Simulation summary

With r2SCAN+rVV10, we obtain for a (010)-oriented InAl2As3 surface (Cc) (InAlAs2-terminated, with As beneath) an out-of-plane displacement of outer arsenic atoms (positive away from the slab centre) of 0.24 angstrom, an out-of-plane displacement of outer indium atoms (positive away from the slab centre) of -0.44 angstrom and an out-of-plane displacement of outer aluminum atoms (positive away from the slab centre) of -0.52 angstrom.
Calculations on O vacancy in wolframite-type ScNbO4 (P2/c) (site 4g at 0.28 0.39 0.06) with r2SCAN with HSE06 band edges (remark: further charges may be stable) yield an unpaired electron number in the q = +2 state of 0.00, an unpaired electron number in the q = +1 state of 1 and an unpaired electron number in the q = 0 state of 0.00.